{"formula": "CaTi2SnO6", "sg": "Pmn21", "xc": "hybrid DFT (HSE06)", "calculated band gap [eV]": 2.07}
{"formula": "Mg₄TeSe₃", "sg": "No. 31", "xc": "DFT (r2SCAN)", "density [g/cm³]": 3.42, "energy above competing phases [meV/atom]": 8, "cohesive energy [eV/atom]": 3.45}
{"formula": "In₄Sr₃O₉(011̄2) slab", "sg": "No. 155", "xc": "DFT (r2SCAN)", "remark": "perhaps lowered by a distortion", "surface energy [J/m²]": 0.93}
{"formula": "AgSbSeO₂F₆", "sg": "No. 14", "xc": "G0W0 with the Bethe-Salpeter equation (from r2SCAN)", "calculated optical gap by G0W0 and the Bethe-Salpeter equation [eV]": 2.31, "energy of the lowest direct exciton by G0W0 and the Bethe-Salpeter equation [eV]": 2.31, "calculated binding energy of the exciton that the optical gap counts [eV]": 2.29}
{"formula": "ZnCd₄Se₅", "sg": "No. 160", "xc": "r2SCAN+rVV10", "shear modulus [GPa]": 16, "Young's modulus [GPa]": 44}
{"formula": "GaNdSi", "sg": "No. 109", "xc": "r2SCAN+rVV10", "shear modulus [GPa]": 64, "Young's modulus [GPa]": 155}
{"formula": "ReWB(130) slab", "sg": "No. 69", "xc": "DFT (r2SCAN)", "work function [eV]": 4.98}
{"formula": "V₄₈ON₃₀", "sg": "No. 148", "case": "ISPIN = 1", "xc": "DFT (r2SCAN)", "volume [Å³ per atom]": 9.8}
{"formula": "AgCd2AlS4", "sg": "I-42m", "xc": "DFT-PBEsol", "shear modulus [GPa]": 19, "Young's modulus [GPa]": 53}
{"formula": "Sc3B4", "sg": "Immm", "xc": "r2SCAN+rVV10", "surface energy of the lowest termination of the easiest face [J/m²]": 1.12, "work function of the lowest termination of the easiest face [eV]": 2.87}
{"formula": "YAsTe", "sg": "No. 62", "xc": "hybrid DFT (HSE06)", "calculated least direct gap [eV]": 0.59}
{"formula": "MgK₂S₂", "sg": "No. 72", "xc": "hybrid DFT (HSE06)", "calculated least direct gap [eV]": 4.16}